Formula, Symmetry, Case, Method, Calculated smallest direct gap [eV]
zirconium fluoride, Ccce, "atomically thin sheet, 1-layer", AM05, 5.540